tetragonal Pb2ZrTiO6 [P4mm] by r²SCAN+rVV10 => volume 13.6 Å^3/atom
tetragonal LuMn2Te5 [P4/nmm] by DFT-r2SCAN => volume 31.1 Å^3/atom